formula	space group	method	remark	bulk modulus B0 [GPa]
ordered Mg0.5Cd0.5O	No. 160	SevenNet-0 (machine-learned potential)	-	95
InCuY	No. 194	HSE06	-	71
SnPb2CdTe4	No. 10	PBEsol	-	47
FeZn3Te4	P-42m	r²SCAN	-	49
Sc3InO6	P-3m1	PBEsol	-	170
Bi4Au3CuAg4	No. 121	MACE-MPA-0 (machine-learned potential)	-	59
Al2CoLaZn	No. 123	PBEsol	-	92
Al3Ti6CN2	No. 12	PBEsol	-	152
In4Pt4Cd3Mg	No. 215	PET-OMAD-S (machine-learned potential)	-	94
PtNiGeSi	Pmn21	PBEsol	-	170
SnAu6W	No. 123	PET-OMat-S (machine-learned potential)	-	125
Al6P5As	No. 21	PET-MAD-S 1.6 (machine-learned potential)	-	78
WV4Ta	No. 216	HSE06	-	248
Ga3InSe4I4	No. 1	PET-OMat-S+D3(BJ) (machine-learned potential)	-	15
AlFeO3	Amm2	PBEsol	not the ground state; doubtful	156
LaAuMn2	R3m	PBEsol	not the ground state	25
AlAgTa2	No. 139	SevenNet-l3i5 (machine-learned potential)	-	177
Hg3SSe2	No. 15	PBEsol	-	20
Ca4GeSe5	No. 79	PBEsol	-	51
Al2La2Sr	No. 65	PBEsol	-	28
CrHf5	No. 123	PBEsol	-	116
ordered InSe0.25S0.75	No. 8	rVV10	-	30
LiMgHgSb	F-43m	WC	-	48
RhRuMoSi	No. 139	PET-OMat-S (machine-learned potential)	-	251